[HSE06] Gd3YO6 (R-3), Pb substituting for Y (site 2 of 2), 1 in 4 (remark: doubtful: it includes the strain energy of another functional's geometry): substitution energy = 8.03 eV
[PBEsol] In4AlPAs4(100) slab (I-4m2), slab thickness = 6.3 Å: calculated band gap = 0.29 eV
[MS0] Nb5Se4 (I4/m), Pt replacing Nb (12-fold site), 10% Pt-doped: density of states within about 0.4 eV of the Fermi level = 0.489 states/eV per atom
[PBEsol] Sn6SiO8 (F-43m), Se replacing Sn, 8.33% Se-doped (remark: doubtful: the cell's symmetry or starting geometry may have kept it from a lower structure): calculated widest gap near the Fermi level = 0.975 eV, calculated gap between filled and empty levels = 0.975 eV
[optB88-vdW] SrRhGa(100) slab (P4/nmm), slab thickness = 17.4 Å: calculated band gap = 0.00 eV
[SevenNet-l3i5 (machine-learned potential)] LuScO3(100) slab (Pnma), slab thickness = 8.4 Å: surface energy = 1.24 J/m²
[r²SCAN] Ta3Nb4 (I4/mmm): density of states within about 0.4 eV of the Fermi level = 1.342 states/eV per atom
[r²SCAN] A15 Mo3Si (Pm-3n): density of states within about 0.4 eV of the Fermi level = 0.462 states/eV per atom, shear modulus (Hill average) = 140.9 GPa, Young's modulus (Hill average) = 359.1 GPa, elastic constant C11 = 497.4 GPa, elastic constant C12 = 148.3 GPa, elastic constant C44 = 122.1 GPa [experiment: Young's modulus 304.11 GPa, C11 505 GPa (single crystal, nanoindentation), C44 130 GPa (single crystal, nanoindentation)]